First-principles data

CsSO$_{3}$F in P2$_{1}$/c by r2SCAN+rVV10 => formation energy -2.0 eV/atom